Calculated properties

We ran HSE06 on a neutral S vacancy (VS) (site 6 of 6) in rhombohedral Zn<sub>7</sub>S<sub>6</sub>Te (R3m) (42-atom cell, from the pure elements) and found that its E<sub>f</sub> is 3.78 eV.
We ran r2SCAN+D3(BJ)+SOC on a neutral Cu vacancy (VCu) (next to 12 Cu) in tetragonal AgCu<sub>9</sub> (P4/m) (30-atom cell, Cu-rich) (remark: doubtful: it includes the strain energy of another functional's geometry) and found that its E<sub>f</sub> is 1.51 eV.
When a neutral Ac vacancy (VAc) in monoclinic Ac<sub>2</sub>CoSnO<sub>6</sub> (C2/m) (30-atom cell, from the pure elements) is calculated with r2SCAN (remark: not the ground state), the E<sub>f</sub> is 8.94 eV.
We ran HSE06 on a neutral Ca vacancy in CaPd2P2 (P2/m) (30-atom cell, from the pure elements) (remark: doubtful: it includes the strain energy of another functional's geometry) and found that its E<sub>f</sub> is 3.02 eV.
We ran SevenNet-l3i5 (machine-learned potential) on a neutral vacancy (VFe) (14-fold site) in A15 Fe (Pm-3n) (32-atom cell, from the pure elements) and found that its E<sub>f</sub> is 1.17 eV.
When a neutral interstitial O atom (O<sub>i</sub>) in tetragonal MgTiPd<sub>14</sub> (P4/mmm) (32-atom cell, from the pure elements) is calculated with SevenNet-l3i5 (machine-learned potential), the E<sub>f</sub> is -1.22 eV.
When a neutral Nb vacancy (next to 1 Ge, 7 Mo and 6 Nb) in Nb6Mo5Ge (C2/m) (24-atom cell, from the pure elements) is calculated with HSE06 (remark: doubtful: it includes the strain energy of another functional's geometry), the E<sub>f</sub> is 4.90 eV.
When a neutral Br vacancy in Zn2PBr (P-4m2) (32-atom cell, from the pure elements) is calculated with r2SCAN, the E<sub>f</sub> is 3.95 eV.
We ran MACE-MPA-0 (machine-learned potential) on a neutral interstitial H atom (H<sub>i</sub>) in monoclinic CrCo<sub>4</sub> (C2/m) (30-atom cell, Co-rich) and found that its E<sub>f</sub> is -0.10 eV.
We ran r2SCAN+rVV10 on a neutral interstitial H atom (H<sub>i</sub>) in cubic CuCr<sub>2</sub>O<sub>4</sub> (Fd-3m) (28-atom cell, from the pure elements) and found that its E<sub>f</sub> is -0.08 eV.
When a neutral interstitial H atom (H<sub>i</sub>) in orthorhombic SrCaHf<sub>2</sub>O<sub>6</sub> (Imm2) (30-atom cell, from the pure elements) is calculated with SevenNet-0 (machine-learned potential), the E<sub>f</sub> is 2.00 eV.
We ran MS-PBEl on a neutral Hg vacancy (VHg) (next to 4 S) in monoclinic Hg<sub>3</sub>Zn<sub>5</sub>S<sub>4</sub>Te<sub>4</sub> (Pm) (32-atom cell, from the pure elements) (remark: doubtful: it includes the strain energy of another functional's geometry) and found that its E<sub>f</sub> is 1.41 eV.
We ran r2SCAN on a neutral Rb vacancy (VRb) in monoclinic Rb<sub>2</sub>Zn<sub>3</sub>O<sub>4</sub> (C2/c) (36-atom cell, from the pure elements) and found that its E<sub>f</sub> is 3.04 eV.
We ran r2SCAN on a neutral Li interstitial in MgVO2 (C2/m) (32-atom cell, from the pure elements) and found that its E<sub>f</sub> is 5.28 eV.
When neutral antisite Ni on the Pt sublattice (NiPt) in rhombohedral Ca<sub>3</sub>Pt<sub>2</sub>Ni<sub>7</sub> (R-3m) (36-atom cell, from the pure elements) is calculated with LDA (remark: doubtful: it includes the strain energy of another functional's geometry), the E<sub>f</sub> is 0.80 eV.
We ran PET-MAD-S 1.6 (machine-learned potential) on a neutral interstitial Li atom (Li<sub>i</sub>) in monoclinic CsAgPSe<sub>3</sub> (P2<sub>1</sub>/c) (24-atom cell, from the pure elements) and found that its E<sub>f</sub> is -0.96 eV.